DFT results

BiInTi4N2(11-20) surface (space group P-6m2), 6.4 Å film | DFT (r2SCAN) | average nearest-neighbor distance ⟨d_NN⟩ 2.232 angstrom | slab thickness d between the centres of the outermost atoms 5.970 angstrom | shortest interatomic distance d_min 1.959 angstrom
MnS6F2 (space group C2/m), free-standing 2D crystal, 1 layer | HSE06+D3 (remark: not the ground state) | average nearest-neighbor distance ⟨d_NN⟩ 2.080 angstrom | vertical height h between the lowest and highest atoms 3.270 angstrom | a-axis length 3.547 angstrom | cell length b 8.943 angstrom
Ru2LaSi2N(100) surface (space group I4/mmm), 4.1 Å film | DFT (r2SCAN) | average nearest-neighbor distance ⟨d_NN⟩ 2.065 angstrom | slab thickness d between the centres of the outermost atoms 2.171 angstrom | shortest interatomic distance d_min 1.768 angstrom
Fe8N(101) surface (space group I4/mmm), 4.1 Å film | DFT (PBEsol) | average nearest-neighbor distance ⟨d_NN⟩ 1.978 angstrom | slab thickness d between the centres of the outermost atoms 2.613 angstrom | shortest interatomic distance d_min 1.850 angstrom
NbLaSi3(11-20) surface (space group P63/mmc), 12.4 Å film | DFT (r2SCAN) | average nearest-neighbor distance ⟨d_NN⟩ 2.558 angstrom | slab thickness d between the centres of the outermost atoms 11.77 angstrom | shortest interatomic distance d_min 2.353 angstrom
CuTeSe (space group P213), (001) surface, 9.4 Å film | DFT (r2SCAN) | average nearest-neighbor distance ⟨d_NN⟩ 2.531 angstrom | slab thickness d between the centres of the outermost atoms 8.318 angstrom | shortest interatomic distance d_min 2.478 angstrom
SnSrS2(100) surface (space group Pmn21), 6.2 Å film | DFT (PBEsol) | average nearest-neighbor distance ⟨d_NN⟩ 2.721 angstrom | slab thickness d between the centres of the outermost atoms 4.076 angstrom | shortest interatomic distance d_min 2.614 angstrom
Ni2La2GeSi(11-20) surface (space group P-6m2), 6.1 Å film | DFT (r2SCAN) | average nearest-neighbor distance ⟨d_NN⟩ 2.540 angstrom | slab thickness d between the centres of the outermost atoms 4.250 angstrom | shortest interatomic distance d_min 2.226 angstrom
TaRuRhGe, (100) film, about 8 Å thick, with Ir for the outermost Rh | DFT (PBEsol) | average nearest-neighbor distance ⟨d_NN⟩ 2.570 angstrom | vertical height h between the lowest and highest atoms 6.412 angstrom | distance from a substituted site to the nearest host atom in the film 2.578 angstrom
TiMgN2(11-20) surface (space group R-3m), 4.5 Å film | hybrid DFT (HSE06) | average nearest-neighbor distance ⟨d_NN⟩ 2.013 angstrom | slab thickness d between the centres of the outermost atoms 2.993 angstrom | shortest interatomic distance d_min 1.935 angstrom
VMo (space group Pm-3m), (110) surface, 10.7 Å film | DFT (r2SCAN) | average nearest-neighbor distance ⟨d_NN⟩ 2.605 angstrom | slab thickness d between the centres of the outermost atoms 8.618 angstrom | shortest interatomic distance d_min 2.554 angstrom
InFe2Nb(110) surface (space group Fm-3m), 6.4 Å film | DFT (r2SCAN) | average nearest-neighbor distance ⟨d_NN⟩ 2.613 angstrom | slab thickness d between the centres of the outermost atoms 4.988 angstrom | shortest interatomic distance d_min 2.582 angstrom
HgZnSe2 (space group Cm), (010) surface, 4.1 Å film | hybrid DFT (HSE06) | average nearest-neighbor distance ⟨d_NN⟩ 2.440 angstrom | slab thickness d between the centres of the outermost atoms 2.688 angstrom | shortest interatomic distance d_min 2.383 angstrom
SnZn3Y4(10-10) surface (space group R-3m), 7.3 Å film | DFT (r2SCAN) | average nearest-neighbor distance ⟨d_NN⟩ 2.994 angstrom | slab thickness d between the centres of the outermost atoms 5.866 angstrom | shortest interatomic distance d_min 2.899 angstrom
ZnCd3S3Se(010) surface (space group Cm), 10.2 Å film | hybrid DFT (HSE06) | average nearest-neighbor distance ⟨d_NN⟩ 2.431 angstrom | slab thickness d between the centres of the outermost atoms 8.822 angstrom | shortest interatomic distance d_min 2.268 angstrom
Fe3Ti2Zr(110) surface (space group P4/mmm), 8.4 Å film | DFT (PBEsol) | average nearest-neighbor distance ⟨d_NN⟩ 2.472 angstrom | slab thickness d between the centres of the outermost atoms 6.873 angstrom | shortest interatomic distance d_min 2.405 angstrom
CuNi2(110) surface (space group C2/c), 10.7 Å film | DFT (PBEsol) | average nearest-neighbor distance ⟨d_NN⟩ 2.408 angstrom | slab thickness d between the centres of the outermost atoms 9.864 angstrom | shortest interatomic distance d_min 2.374 angstrom
Pd2ScY, slab cut parallel to the (110) plane, about 7 Å thick, with Cu for the outermost Pd | DFT (PBEsol) | average nearest-neighbor distance ⟨d_NN⟩ 2.756 angstrom | vertical height h between the lowest and highest atoms 4.919 angstrom | distance from a substituted site to the nearest host atom in the film 2.621 angstrom
PtZr2Mg, slab cut parallel to the (110) plane, about 12 Å thick, with Cd for the outermost Mg | DFT (PBEsol) | average nearest-neighbor distance ⟨d_NN⟩ 2.811 angstrom | vertical height h between the lowest and highest atoms 9.526 angstrom | distance from a substituted site to the nearest host atom in the film 2.907 angstrom
Mn5Co6Si (space group Immm), (001) surface, 17.8 Å film | DFT (PBEsol) | average nearest-neighbor distance ⟨d_NN⟩ 2.389 angstrom | slab thickness d between the centres of the outermost atoms 15.96 angstrom | shortest interatomic distance d_min 2.310 angstrom
TaZrC2(100) surface (space group P4/nmm), 4.8 Å film | DFT (r2SCAN) | average nearest-neighbor distance ⟨d_NN⟩ 2.192 angstrom | slab thickness d between the centres of the outermost atoms 3.291 angstrom | shortest interatomic distance d_min 2.113 angstrom
CoNb(001) surface (space group Pnma), 5.0 Å film | DFT (r2SCAN) | average nearest-neighbor distance ⟨d_NN⟩ 2.371 angstrom | slab thickness d between the centres of the outermost atoms 3.217 angstrom | shortest interatomic distance d_min 2.290 angstrom
Ni3Sr2, slab cut parallel to the (100) plane, about 8 Å thick, with Eu for the outermost Sr | DFT (PBEsol) | average nearest-neighbor distance ⟨d_NN⟩ 2.575 angstrom | vertical height h between the lowest and highest atoms 6.730 angstrom | distance from a substituted site to the nearest host atom in the film 3.024 angstrom
FeSb2 (space group Pnnm), (010) surface, 12.9 Å film | DFT (PBEsol) (remark: doubtful) | average nearest-neighbor distance ⟨d_NN⟩ 2.523 angstrom | slab thickness d between the centres of the outermost atoms 11.71 angstrom | shortest interatomic distance d_min 2.508 angstrom